First-principles data

r2SCAN+rVV10 predicts that orthorhombic AlGaN2 (space group Pna21, #33) has a D_calc of 4.78 g/cc and an E_coh of 5.29 eV per atom.
r2SCAN+rVV10 gives orthorhombic VPtTe5 (space group Cmcm, #63) (nonmagnetic calculation) a D_calc of 7.82 g/cc, an E_coh of 3.68 eV per atom and an electronic density of states at the Fermi level N(E_F) of 0.226 per eV per atom.
r2SCAN+rVV10 gives rhombohedral Be2PbTl2F8 (space group R-3m, #166) a D_calc of 6.97 g/cc, an energy above the convex hull of competing phases of -3 meV per atom and an E_coh of 4.58 eV per atom.
r2SCAN+U predicts that tetragonal CuCsF4 (space group I4/mcm, #140) has a D_calc of 3.85 g/cc and an energy above the convex hull of competing phases of 59 meV per atom.
r2SCAN meta-GGA predicts that tetragonal Sr3SiO5 (space group I4/mcm, #140) has a D_calc of 4.83 g/cc, an energy above the convex hull of competing phases of 11 meV per atom and an E_coh of 5.89 eV per atom.
r2SCAN+D4 gives monoclinic Zn2Si2As3P (space group C2, #5) a D_calc of 4.47 g/cc and an energy above the convex hull of competing phases of 4 meV per atom.
r2SCAN+U gives rhombohedral Mo8Y7BaF48 (space group R-3, #148) a D_calc of 3.68 g/cc, an energy above the convex hull of competing phases of 76 meV per atom and an electronic density of states at the Fermi level N(E_F) of 0.18 per eV per atom.
rev-vdW-DF2 gives rhombohedral RhNdCl (space group R-3m, #166) a D_calc of 6.22 g/cc, an energy above the convex hull of competing phases of 72 meV per atom and an electronic density of states at the Fermi level N(E_F) of 0.13 per eV per atom.